Simulation summary

Formula & Space group & System & Method & Remark & Result \\
\hline
adlayer of atomic Si on Si-terminated TiSi(210) (axes b < c < a) & - & 0.97 nm² cell & rev-vdW-DF2 & lies above a mixture of thinner and denser layers in rev-vdW-DF2 & work function (4.1 per nm²) 5.00 eV; mean Bader charge per adsorbate (4.1 per nm²) -0.26 e; work function (6.2 per nm²) 4.82 eV; mean Bader charge per adsorbate (6.2 per nm²) -0.22 e; work function (8.2 per nm²) 4.71 eV; mean Bader charge per adsorbate (8.2 per nm²) -0.18 e \\
RhAl & Pm$\bar{3}$m, cubic & freestanding 1.2-nm-diameter nanowire oriented along the [110] direction, 36 atoms per repeat, as Al18Rh18 & DFT (r2SCAN) & this method missed its lab check on elements' work functions & work function 4.23 eV \\
adlayer of tmeda on Co/Si-terminated CoSi(100) & - & 1.56 nm² cell, tmeda: tetramethylethylenediamine & rev-vdW-DF2 & lies above a mixture of thinner and denser layers in rev-vdW-DF2 & work function (1.9 per nm²) 3.16 eV; mean Bader charge per adsorbate (1.9 per nm²) 0.02 e \\
one Mg adatom on unsupported graphene with a divacancy whose 4 edge carbons are replaced in alternation by N and O & - & where it lands, in a periodic sheet of 70 atoms & r2SCAN+rVV10 & - & work function (on the atom's side) 3.62 eV \\
Mo$_3$Si & Pm$\bar{3}$n, cubic & unsupported 0.67-nm-thick nanosheet with (100) faces, made, 5 atomic layers, both faces Mo/Si-terminated & RPBE on rescaled r2SCAN geometries & this method missed its lab check on elements' work functions & work function 4.44 eV \\
Al(CH$_3$) overlayer on Ru(10$\bar{1}$5) & - & 1.35 nm² cell & rev-vdW-DF2 & - & work function (8.9 per nm²) 4.38 eV; mean Bader charge per adsorbate (8.9 per nm²) 1.07 e; work function (11.8 per nm²) 4.57 eV; mean Bader charge per adsorbate (11.8 per nm²) 1.08 e \\
pseudomorphic Cu on Ag(100) & - & 1 monolayer & r2SCAN+rVV10 & - & work function 4.32 eV; shortest distance from the first layer to substrate Ag 2.62 Å; Bader charge per atom of the first layer 0.06 e; magnitude of the top layer's Hirshfeld spin moment per atom 0.00 μB; top layer's d-band centre relative to the Fermi level -2.12 eV \\
pseudomorphic Ti on Pt(111) & - & 1 monolayer & r2SCAN+rVV10 & the slab's magnetism may be an artefact & work function 4.39 eV; shortest distance from the first layer to substrate Pt 2.67 Å; Bader charge per atom of the first layer 0.57 e; magnitude of the top layer's Hirshfeld spin moment per atom 1.27 μB; top layer's d-band centre relative to the Fermi level 1.17 eV \\